Simulation summary

According to DFT-PBEsol, CuIn₃As₂Se₂ [P4̄m2] (+3% [110] uniaxial strain, lateral dimensions fixed) has a mean nearest-neighbor separation of 2.568 Å, a min. Se–1NN distance of 2.445 Å and a longest Se bond length in the first coordination shell of 2.664 Å.
At the rev-vdW-DF2 level, FeNbSe4 [P2/m] (on the lattice of FeNbS4) shows a mean nearest-neighbor separation of 2.417 Å and a mean distance between the selenium site and the 3 closest atoms of 2.465 Å.
At the DFT-r2SCAN level, ordered Ge₁.₅Si₁.₅N₄ [P31c] ((0001) biaxial strain, ε_∥ = +3%, ε_⊥ = 0) shows a mean nearest-neighbor separation of 1.791 Å, a min. N–1NN distance of 1.760 Å and a longest N bond length in the first coordination shell of 1.907 Å.
At the DFT-PBE level, 18R-zinc sulphide [R3m] ((0001) biaxial strain, ε_∥ = +1.5%, ε_⊥ = 0) shows a mean nearest-neighbor separation of 2.374 Å, a min. S–1NN distance of 2.372 Å and a longest S bond length in the first coordination shell of 2.386 Å.
At the DFT-PBEsol level, the barium zirconium tin oxide Ba₂ZrSnO₆ [P4/mmm] ((001) biaxial strain, ε_∥ = +1%, ε_⊥ = 0) shows a mean nearest-neighbor separation of 2.255 Å, a min. Sn–1NN distance of 2.052 Å and a longest Sn bond length in the first coordination shell of 2.108 Å.
According to DFT-PBE, the indium silver oxide InAgO [Cmme] (with the lattice vectors of InAuO) has a mean nearest-neighbor separation of 2.180 Å and a mean distance between the silver site and the 2 closest atoms of 2.089 Å.
At the DFT-PBE level, the vanadium titanium niobium oxide VTiNbO₆ [Cm] ((001) biaxial strain, ε_∥ = +3%, ε_⊥ = 0) shows a mean nearest-neighbor separation of 1.948 Å, a min. O–1NN distance of 1.853 Å and a longest O bond length in the first coordination shell of 2.249 Å.
At the DFT-PBE level, a two-dimensional structure of zirconium hafnium tin telluride Zr₂HfSnTe₈ (in-plane strain: +1.6%, biaxial) shows a mean nearest-neighbor separation of 2.915 Å, a height difference Δz between the highest and lowest atoms of 3.518 Å, a min. Sn–1NN distance of 3.052 Å and a longest Sn bond length in the first coordination shell of 3.069 Å.
At the DFT-PBEsol level, the hafnium niobium titanium oxide HfNb₂TiO₈ [Cmm2] ((010) biaxial strain, ε_∥ = +4.5%, ε_⊥ = 0) shows a mean nearest-neighbor separation of 2.020 Å, a min. Nb–1NN distance of 1.961 Å and a longest Nb bond length in the first coordination shell of 2.196 Å.
According to r2SCAN+rVV10, Mo₄SSeTe₆ [P3m1] ((0001) biaxial strain, ε_∥ = +1.6%, ε_⊥ = 0) has a mean nearest-neighbor separation of 2.657 Å, a min. S–1NN distance of 2.476 Å and a longest S bond length in the first coordination shell of 2.476 Å.
According to DFT-PBE, a two-dimensional structure of MoSSe has a mean nearest-neighbor separation of 2.459 Å, a height difference Δz between the highest and lowest atoms of 3.234 Å, an a of 3.251 Å and a mean distance between the molybdenum site and the 6 closest atoms of 2.478 Å.
At the rev-vdW-DF2 level, PbZrNAs [P3m1] (with the lattice vectors of PbVNAs) shows a mean nearest-neighbor separation of 2.272 Å and a mean distance between the zirconium site and the 3 closest atoms of 2.009 Å.
At the DFT-PBE level, SiSSe [I212121] (on the lattice of GeSSe) shows a mean nearest-neighbor separation of 2.224 Å and a mean distance between the silicon site and the 4 closest atoms of 2.249 Å.
At the DFT-r2SCAN level, TaRu₃ intermetallic [Pm3̄m] (uniaxial strain ε = +1.5% along [110]) (remark: doubtful: the k-mesh, or the interpolation on it, may be too coarse) shows a mean nearest-neighbor separation of 2.740 Å, a min. Ru–1NN distance of 2.740 Å and a mean transverse strain ε_trans of -0.438 %.
According to DFT-PBE, Y₄Ga₃BN₈ [Pm] (with the lattice vectors of In₄Ga₃BN₈) has a mean nearest-neighbor separation of 1.920 Å and a mean distance between the yttrium site and the 4 closest atoms of 2.228 Å.
At the DFT (LDA) level, scandium tantalate [P4̄m2] (pressurized to 2.5 GPa) (remark: doubtful) shows a mean nearest-neighbor separation of 1.992 Å, a min. Ta–1NN distance of 1.959 Å and a longest Ta bond length in the first coordination shell of 1.959 Å.